compound; symmetry; theory; result
ordered TlBr₀.₅Cl₀.₅; Fm3̄m; r2SCAN+rVV10; "energy above hull 6 meV/atom; cohesive energy 2.95 eV/atom; density 7.49 g/cm³; formation energy with spin-orbit coupling -0.991 eV/atom"
RuY₈; P6̄2m; r²SCAN; resistivity times mean free path along worst axis 80.1 ×10⁻¹⁶ Ω m²
C₁₀H₁₈O₄; P1̄; r2SCAN+rVV10; formation energy -0.37 eV/atom
Au₂SiTe₄Zn; I4̄2m; r2SCAN+rVV10; "electrons per atom (filled shells, Au 5d) 9.7; band centre from the Fermi level (filled shells, Au 5d) -4.30 eV; electrons per atom (filled shells, Zn 3d) 10; band centre from the Fermi level (filled shells, Zn 3d) -7.87 eV; electrons per atom (filled shells, Si 3p) 2.5; electrons per atom (filled shells, Te 5s) 1.8"
F₁₂Sb₂Xe; P2₁; r2SCAN+rVV10; theoretical band gap 3.38 eV
AsGeIr₂; Pmc2₁; r²SCAN; mean interband ε2 from 800 to 2500 nm 9.2
Ag₃C₆KMnN₆; P312; r²SCAN; magnetic moment 0.00 μB/atom
AsOsSb; Pmn2₁; r2SCAN shifted to the HSE06 gap; "theoretical onset above band gap 0.45 eV; onset of direct absorption at 10 per μm 1.79 eV; direct absorption at 589 nm 17 per μm; efficiency of an ideal solar cell 0.5 μm thick by direct absorption 19.8 %"
CeGaRbS₄; P2₁/m; r2SCAN+rVV10; distance to the next valence band 0.50 eV
Al₂CMn₂Y; P4/mmm; r²SCAN; states at the Fermi level 0.36 per eV per atom
Cl₆InRb₃Tl₂; C2/m; r2SCAN+rVV10; "hole mass (along b) 4.3 m_e; hole mass (along c) 6.5 m_e"
Cl₆GaK₂Y; R3; r2SCAN+rVV10 shifted to the HSE06 gap; "refractive index at 589 nm (across c) 1.78; refractive index at 589 nm (along c) 1.76"
Ca2Rh; C2/m; r²SCAN; "mean Bader charge (Ca) 1.17 e; mean Bader charge (Rh) -2.33 e"
CCuZr₃; Cmcm; r²SCAN; "mean Bader basin volume (Zr) 16.0 Å³; mean Bader basin volume (Cu) 23.1 Å³; mean Bader basin volume (C) 15.0 Å³"
AlSe; P6₃mc; r2SCAN+rVV10 shifted to the HSE06 gap; "theoretical onset above band gap 1.16 eV; onset of direct absorption at 10 per μm 3.37 eV; direct absorption at 589 nm 0.00 per μm; efficiency of an ideal solar cell 0.5 μm thick by direct absorption 2.6 %"
In₂OTi₆; C2/m; r²SCAN; volume 16.3 Å³/atom
Bi₂F₈Pb; C2/m; r2SCAN shifted to the HSE06 gap + SOC; "refractive index at long wavelengths 1.87; electronic permittivity 3.51; refractive index at 589 nm 1.91; birefringence at long wavelengths 0.033; birefringence at 589 nm 0.034; Abbe number 31"
Y2Pt2Si3; Cmcm; r²SCAN; "states at the Fermi level per eV per atom of its element (Y 4d) 0.46; states at the Fermi level per eV per atom of its element (Pt 5d) 0.28; states at the Fermi level per eV per atom of its element (Si 3p) 0.23"
CaLaAg3; Cmcm; r²SCAN; "reflectance (450 nm) 56 %; reflectance (550 nm) 63 %; reflectance (633 nm) 68 %; reflectance (650 nm) 69 %"
CuNiF2; R-3m; r2SCAN+U+rVV10; "site moments (Ni) 1.71 μB; site moments (F) 0.11 μB"
YCuF5; C2/c; r²SCAN; "elastic constant (C44) 27.4 GPa; elastic constant (C55) 57.2 GPa; elastic constant (C66) 17.0 GPa; elastic constant (C15) 58.8 GPa; elastic constant (C25) -25.1 GPa; elastic constant (C35) -19.6 GPa"
Ag3Sc3TiTe8; R-3m; r2SCAN+rVV10; "wavelength (dip in reflectance) 540 nm; reflectance (dip in reflectance) 34 %"
CuO₂₄P₆Sb₃; R3; r²SCAN; "mean Bader charge (Cu) 1.67 e; mean Bader charge (Sb) 3.30 e; mean Bader charge (P) 3.91 e; mean Bader charge (O) -1.46 e"
RhSe₂Y₃; Immm; r²SCAN; "plasma frequency 2.46 eV; rms Fermi velocity 3.33 ×10⁵ m/s; resistivity times mean free path 29.9 ×10⁻¹⁶ Ω m²; lowest plasma frequency 1.99 eV; highest plasma frequency 3.10 eV; resistivity times mean free path along best axis 21.8 ×10⁻¹⁶ Ω m²"